{"compound": "PbGeS2", "space_group": "P21/m", "method": "r2SCAN+rVV10", "ΔHf [eV per atom]": -0.43}
{"compound": "ordered Cd0.5Zn0.5GeSb2", "space_group": "I-4", "method": "DFT-HSE06", "calculated minimum direct energy gap [eV]": 0.33, "calculated E_gap with SO coupling [eV]": 0.11}
{"compound": "Mn2Co2GaGe", "space_group": "Pmc21", "system": "(012) surface", "method": "DFT-r2SCAN", "γ_surf [J/m^2]": 1.49}
{"compound": "Ruddlesden-Popper barium orthostannate", "space_group": "I4/mmm", "system": "(0 0 1) face", "method": "DFT-r2SCAN", "ionisation energy [eV]": 3.84}
{"compound": "Ti16Zn16O47S", "space_group": "P1", "method": "r2SCANh", "calculated bandgap [eV]": 3.38}
{"compound": "SnGa2Te4", "space_group": "I-4", "method": "DFT-HSE06", "hole Fermi surface complexity factor (HSE06)": 7.5, "mh* in the lightest direction (HSE06) [mₑ]": 0.32, "largest principal hole effective mass (HSE06) [mₑ]": 2.38, "min[E_VB1(k) − E_VB2(k)] for the top two valence bands near the VBM (HSE06) [eV]": 0.62, "assured HSE06 complexity factor for holes": 7.5, "assured valence-band density of states effective mass at the HSE06 level [mₑ]": 1.71}
{"compound": "GaZnMg", "space_group": "C2/m", "system": "(3 1 -1) face", "method": "DFT-r2SCAN", "γ_surf [J/m^2]": 0.73}
{"compound": "V2GdO4", "space_group": "I41/amd", "method": "r2SCAN+rVV10", "ρ_calc [g/cm3]": 6.78, "energy relative to competing phases [meV/atom]": 57, "crystal binding energy relative to isolated atoms [eV per atom]": 6.63, "density of states at the Fermi level [per eV per atom]": 0.10}
{"compound": "cristobalite-type boron phosphate", "space_group": "I-4", "method": "derived from a search for surface states (r2SCAN)", "surface-to-bulk band gap ratio (semilocal DFT) [%]": 81}
{"compound": "HfSc17B36", "space_group": "R-3m", "system": "(11-23) face", "method": "DFT-r2SCAN", "γ_surf [J/m^2]": 2.87}
{"compound": "BaLa2Te3", "space_group": "P-3m1", "system": "(10-12) surface", "method": "DFT-r2SCAN", "molecular N2 adsorption energy (DFT, r2SCAN) [eV]": -0.36}
{"compound": "CuIrGd", "space_group": "Imma", "method": "r2SCAN+rVV10", "mean atomic volume [Å^3/atom]": 16.9}